Calculated properties

bare Mo(110) versus amorphous Si3N4 with 4.3 NH2 and 4.3 NH per nm², initial uptake of MoCl5 after the inhibitor bis(dimethylamino)dimethylsilane (100 Pa; a layer with a one-molecule gap in each cell wherever it stays), precursor at 10 Pa / transition-state theory on r2SCAN+rVV10 (no better than guessing on published processes) (remark: this method missed its lab check on sticking probabilities; first steps on ideal surfaces, not a film's selectivity; one patch of a glass that a learned potential made; the slab has a lower form; this approach missed its lab check on selectivity; uptake on Mo(110) is rough; uptake on Si3N4 may be too high) / log10[uptake rate on Mo(110) / uptake rate on Si$_{3}$N$_{4}$] at 250 °C: 0.0 / log10[uptake rate on Mo(110) / uptake rate on Si$_{3}$N$_{4}$] at 400 °C: 0.1 / log10[uptake rate on Mo(110) / uptake rate on Si$_{3}$N$_{4}$] at 550 °C: 0.5
a Si vacancy near the interface of Si4O5N2 on Si(001), 8.9 Å into the Si from interface 2, at a site bonded to 4 Si, Fermi level at the VBM of Si, against Si / HSE06 (remark: one site in one model; a nearby site is lower; a lower state of another sort isn't counted; a broken-symmetry spin state; not checked against measurements) / defect formation energy in charge state 0: 4.22 eV
clean Si(001)-2×1, reaction C2H2(g) → C2H2* (addition to dangling bonds; one C atom bonds to each site) at neighbouring atoms of two dimers in one row (bare Si and bare Si), 2.36 nm² cell / r2SCAN+rVV10 (remark: not checked against measurements; a state with two lone dangling bonds may have a lower, spin-polarized form; other bonds change too) / energy of the product relative to the separated reactants: -2.97 eV
Ru (0001), bare, methoxo(methyl)bis(methylcyclopentadienyl)hafnium adsorbed on a full inhibitor layer of butanethiol (bound by BuSH → C4H9S* + ½ H2; 5.7 per nm²), less one molecule per cell,, 1.57 nm² supercell / r2SCAN+rVV10 (remark: not checked against measurements) / E$_{ads}$ of the molecule (negative = bound): -0.77 eV
amorphous Al$_{2}$O$_{3}$ with 7.2 OH/nm², reaction [C6H6N]* + Ru(EtCp)2 → EtCp* + [C6H6N]Ru(EtCp) (Ru(EtCp)2 = bis(ethylcyclopentadienyl)ruthenium) at a full inhibitor layer of aniline (bound by aniline + OH* → C6H6N* + H2O; 4.5 per nm²), 1.11 nm² supercell / rev-vdW-DF2//r2SCAN+rVV10 (remark: not checked against measurements; a surface atom is drawn up, over an unknown barrier; an inhibitor lifts off the surface, over an unknown barrier; from a constrained structure, not a true saddle; one patch of a glass that a learned potential made; the slab has a lower form) / E$_{TS}$ relative to the separated reactants: 5.13 eV / activation energy E$_{a}$ referenced to the adsorbed state: 5.73 eV
non-crystalline InGaZnO$_{4}$, O atom (bonded to 2 In, 1 Ga and 1 Zn; 2.58 Å from the defect) at an O vacancy (charge +2; the missing O was bonded to 2 Ga and 1 Zn; nearest metals Ga at 2.1 Å, Zn at 2.2 Å, Ga at 2.6 Å, Zn at 3.0 Å and In at 3.2 Å) / r2SCAN (remark: not checked against measurements; a learned potential made the glass; without the cell's charged background, about 0.2 eV higher per unit of positive charge; with the core hole its sign may differ) / O 1s BE shift (initial state only) vs. mean O BE of the defect-free film: 0.47 eV / initial-state oxygen 1s core-electron binding energy minus that of the same atom without the defect: 0.17 eV
gas-phase dissociative electron attachment e⁻ + MoCl4(PMe3) → MoCl3(PMe3)⁻ + Cl / ωB97M-V//ωB97X-D3(BJ) (remark: not checked against measurements) / thermochemical onset at 0 K: 1.04 eV
dissociation of adsorbed SiF$_{4}$ into adsorbed SiF$_{3}$ and F on Mo(110) / rev-vdW-DF2 (remark: not checked against measurements) / ΔE$_{r}$ (each adsorbed species calculated separately): -0.96 eV
HfRuSb (F$\bar{4}$3m) / r2SCAN + Boltzmann transport with electron-phonon scattering (remark: this method missed its lab check on Hall coefficients for a constant mean free path) / initial slope dρ_H/dB of the ordinary Hall resistivity at 295 K (negative if electron-like): 2.50 ×10⁻¹⁰ m³/C / μ$_{Hall}$ (T = 295 K, e-ph scattering only): 4.5 cm² V⁻¹ s⁻¹
non-crystalline In$_{2}$O$_{3}$, O atom (neighbours In at 2.08 Å (which has 5 O), In at 2.11 Å (5 O), In at 2.19 Å (6 O)), sample 2, generated by quenching, no defect introduced, smeared by 1 eV, energy axis anchored to the peak position measured for ZnO / LAK with a full core hole on r2SCAN geometries (remark: such values missed their lab check; a learned potential made the glass) / photon energy of the 5th of 5 absorption maxima at the oxygen K edge: 546.8 eV
TiSi2 (Fddd), free-standing 1.07 nm thick (001) film, with a the shortest axis and c the longest, 5 atomic layers, with 5.1 F atoms/nm² adsorbed in an ordered layer on the top face, 300 K, current along [100] / r2SCAN (remark: not checked against measurements) / ballistic conductance per unit width: 5.29 G₀/nm / ballistic Landauer conductance per cross-sectional area G/A: 0.385 ×10¹⁵ S/m² / ballistic conductance per area normalized to the bulk value: 0.575 / (σ/τ)/(σ/τ)_bulk at equal constant τ: 0.390
gas-phase reaction Ir(MeCp)(C2H4)2 + NH3 → Ir(NH2)(C2H4)2 + MeCpH / transition-state theory on PBE0-D3(BJ) (remark: not checked against measurements; the saddle lies below the separated products; the barrier from the reactants' complex may be much higher) / log10(k′/s⁻¹), with k′ the pseudo-first-order rate constant at 100 Pa co-reactant and 200 °C: -15.1 / log10(k′/s⁻¹), with k′ the pseudo-first-order rate constant at 100 Pa co-reactant and 300 °C: -12.2 / log10(k′/s⁻¹), with k′ the pseudo-first-order rate constant at 100 Pa co-reactant and 400 °C: -10.1
Si$_{0.5}$Ge$_{0.5}$(100) with every Si–Ge dimer saturated by OH (on Si) and H (on Ge), adjacent dimers in a row oppositely oriented, Si atom (in C3H9Si; bonded to 3 C, and to O of the surface) of the adsorbed product of the step O-H* + SiMe3(NMe2) → O-SiMe3* + HNMe2, at a coverage of 0.82/nm² / HSE06 ΔSCF on r2SCAN+rVV10 geometries (remark: not checked against measurements; one random arrangement of the alloy; the product may have lower forms) / ΔBE(Si 2p3/2) vs. Si bonded to N and 3 C in Me3SiNMe2(g): -0.35 eV
amorphous Si3N4 with 4.3 NH2 and 4.3 NH per nm², F atom (bonded to Si of the surface; F-surface Si 1.61 Å) of reacted XeF2 (split into Xe (with no bond to the surface) and 2 × F (on Si)), coverage 0.86 per nm² / r2SCAN ΔSCF on r2SCAN+rVV10 geometries (remark: not checked against measurements; one small patch, and a learned potential made the glass; the surface is metastable, as it has a lower form; other products may be lower) / ΔBE(F 1s) vs. F bonded to Xe in XeF$_{2}$(g): -0.97 eV / F 1s XPS shift due to initial-state effects, relative to Xe-bound F in XeF$_{2}$ vapor: -0.61 eV / F 1s BE shift due to final-state effects, referenced to F bound to Xe in XeF$_{2}$ vapor: -0.36 eV
reaction 3 MoOCl4(g) + SiCl4(g) + 11 H2(g) → Mo3Si(s) + 16 HCl(g) + 3 H2O(g) / ωB97M(2) with measured sublimation enthalpies and rev-vdW-DF2's formation energy of the solid (remark: the same calculation in ωB97M-V missed its lab check) / ΔH(298 K) of reaction: 0.47 eV
aqueous [Cd(SO4)(H2O)5], octahedral, singlet, ligand bound by 1 sulfuryl O; ligand, in any protonation state: sulfate / ωB97M-V/SMD//B3LYP-D4 with no outer waters / Wiberg bond order from Cd to the ligand's sulfuryl O: 0.13 / lowest Wiberg index between cadmium and an aqua ligand: 0.10 / highest Wiberg bond index (WBI) between Cd and a coordinated water molecule: 0.11
nitrogen-on-oxygen substitutional defect in amorphous indium-gallium-zinc oxide (In:Ga:Zn molar ratio of 4:1:1), O site, original bond lengths Ga–O 2.00 Å, Zn–O 2.07 Å, In–O 2.27 and 2.30 Å / HSE06 (remark: a learned potential made the glass; not checked against measurements, and a related check on crystals missed; one site in one model) / trap level E$_{t}$ − E$_{v}$ (−/+): 2.15 eV
amorphous oxide of In and Zn in the atomic ratio 1:3, Zn atom (bonded to 4 O; 2.82 Å from the defect) at interstitial H (charge -1; as H on metal; nearest metals Zn at 1.7 Å, In at 1.9 Å, Zn at 2.6 Å, Zn at 2.8 Å and Zn at 3.2 Å) / r2SCAN (remark: not checked against measurements; a learned potential made the glass; usually not the lowest form at this charge; without the cell's charged background, about 0.2 eV higher per unit of positive charge; with the core hole its sign may differ) / Zn 1s BE shift (initial state only) vs. mean Zn BE of the defect-free film: -0.43 eV / initial-state zinc 1s core-electron binding energy minus that of the same atom without the defect: -0.05 eV
the gas-phase dissociation C4F10⁺ → CF3CFCF2CF3⁺ (rearranged) + F, parent molecule: decafluorobutane / ωB97M-V//ωB97X-D3(BJ) (remark: not checked against measurements) / ΔE$_{diss}$(0 K): 2.26 eV
gaseous InMe(NEt2), name: (diethylamido)(methyl)indium / binary-encounter-Bethe (BEB) theory on Hartree-Fock orbitals with an ωB97M-V threshold (remark: not checked against measurements) / total electron ionization cross section at 8 eV: 0.177 Å² / total electron ionization cross section at 10 eV: 0.759 Å² / total electron ionization cross section at 12 eV: 1.56 Å² / total electron ionization cross section at 15 eV: 3.32 Å² / total electron ionization cross section at 20 eV: 7.64 Å² / total electron ionization cross section at 30 eV: 13.8 Å²
single Mo adatom on W(110) with 0.25 ML Pt substituted into the top layer / transition-state theory on r2SCAN+rVV10 (remark: not checked against measurements; the added element's arrangement is assumed) / k$_{hop}$ per path along the easiest direction (T = 25 °C): 4.5e-08 s⁻¹ / k$_{hop}$ per path along the easiest direction (T = 100 °C): 0.00043 s⁻¹ / k$_{hop}$ per path along the easiest direction (T = 250 °C): 15 s⁻¹ / k$_{hop}$ per path along the easiest direction (T = 400 °C): 4900 s⁻¹
t-Hf$_{0.5}$Zr$_{0.5}$O$_{2}$:Mg (P42/nmc) with 9.38% Mg on the cation sublattice and 4.69% charge-compensating V_O on the O sublattice, no applied stress, one SQS realization with cell contents Zr$_{15}$Hf$_{14}$Mg$_{3}$O$_{61}$ / r2SCAN+rVV10 / average effective coordination number of Mg: 5.6 / average length of bonds to Mg: 2.122 Å / average effective coordination number of Hf: 6.7 / average length of bonds to Hf: 2.129 Å / average effective coordination number of Zr: 6.8 / average length of bonds to Zr: 2.157 Å
Ni surface vacancy on CsCl-structured NiAl(110) with mixed Al–Ni termination, ideal bulk termination / r2SCAN (remark: not checked against measurements) / effective formation energy E$_{f}$,eff at T = 300 °C, referenced to the stoichiometric bulk: 0.73 eV
a rearranged form of hydroxylated hexagonal La2O3(0001), with OH, after replacing 0.8 OH per nm² by Br, 1.20 nm² cell / r2SCAN+rVV10 / average Bader charge, before surface modification, on surface La atoms that receive 1 added Br: 2.17 e / final-state mean Bader charge of surface lanthanum bonded to 1 added Br: 2.13 e / avg. La-O back bond length, surface before modification, intact bonds, surface La with 1 added Br: 2.511 Å / mean bond distance from surface La carrying 1 added Br to its back-bonded O neighbors, intact bonds, after modification: 2.487 Å
the aqueous conversion of [CrO(O2)2(OH)]⁻ (roughly pentagonal pyramidal, singlet, ligand bound by 4 O) to [CrO2(HO2)(O2)]⁻ (trigonal bipyramidal, singlet, ligand bound by 3 O, protonated at O), balanced by liquid water; ligand, in any protonation state: peroxide / ωB97M-V/SMD//B3LYP-D4 with no outer waters (remark: not checked against measurements) / standard Gibbs energy change (ΔG°, 25 °C): 2.9 kJ mol⁻¹
gas-phase dissociation ZnMe(iPr)⁺ → Zn(iPr) + CH3⁺ / ωB97M-V//ωB97X-D3(BJ) (remark: not checked against measurements) / ΔE$_{diss}$(0 K): 4.73 eV
amorphous oxide of In and Ga in the atomic ratio 1:1, In atom (bonded to 6 O at 2.10 to 2.36 Å) (the higher in coupling of 2 such), non-defective cell, melt-quench realization 3 / LAK on r2SCAN geometries (remark: such values missed their lab check, which had only other elements; a learned potential made the glass) / C_Q(¹¹⁵In): 158 MHz
NiCl$_{2}$(10$\bar{1}$4) with one added NiCl$_{2}$ unit, reaction Ni(CO)* + 2 Cl* → NiCl2(CO)(g) at the added Ni atom (originally bonded to 4 Cl), 1.44 nm² surface cell / RPBE//r2SCAN+rVV10 (remark: not checked against measurements; another spin state is close in energy; its electronic state is in doubt) / etch product desorption energy: 0.27 eV
gas-phase oxidative addition of CH3OH to PtCl2(CO) to form PtH(CH3O)Cl2(CO) / ωB97M-V//ωB97X-D3(BJ) (remark: this method missed its lab check on transition metals' reaction enthalpies) / ΔH$_{rxn}$ at 298 K: 56.8 kJ mol⁻¹ / molar Gibbs energy change on reaction at 100 °C and a pressure of 1 bar: 118.5 kJ mol⁻¹ / molar Gibbs energy change on reaction at 200 °C and a pressure of 1 bar: 134.8 kJ mol⁻¹ / molar Gibbs energy change on reaction at 300 °C and a pressure of 1 bar: 150.9 kJ mol⁻¹ / molar Gibbs energy change on reaction at 400 °C and a pressure of 1 bar: 166.7 kJ mol⁻¹
reaction of HBr with GaCl$_{2}$(H$_{2}$O)–SbH$_{2}$ (model compound for GaSb) that cleaves the Ga–Sb linkage in aqueous solution, extra explicit H2O: 3, etchant: 1 M and preassociated, path: direct, adduct-free, not the lowest found / ωB97M-V/C-PCM//B3LYP-D4 (remark: this method missed its lab check; a structure keeps a stray imaginary mode; the vibrations don't confirm a saddle; the metal has fewer neighbors than in many solids, so may react far more easily than its film; the metal may hold too few waters; ωB97M-V's barriers on metals are below measured ones) / activation free energy at 25 °C (largest rise from the reactants or any earlier minimum): 80.4 kJ mol⁻¹
[Co(CH$_{4}$N$_{2}$S)(H$_{2}$O)$_{5}$]2+ in water, octahedral, quartet, ligand bound by 1 S; ligand, in any protonation state: thiourea / ωB97M-V/SMD//B3LYP-D4 with no outer waters / E(HOMO): -9.205 eV / LUMO energy (may be a diffuse state): 0.367 eV / implicit solvation energy: -848.3 kJ mol⁻¹ / dipole moment about the center of mass: 9.68 D
Cu (Fm-3m), free-standing 1.24 nm thick (111) film, 6 atomic layers / PBEsol on rescaled r2SCAN geometries (remark: not checked against measurements) / excess energy with respect to bulk at 0 K: 0.184 eV atom⁻¹ / surface excess energy based on nominal area at 0 K: 1.61 J m-2